Calculated properties

At the DFT (LDA) level, YScCu2Ga2 [P-3m1, #164] shows an electronic density of states near the Fermi level (within about 0.2 eV) of 0.507 states/eV per atom.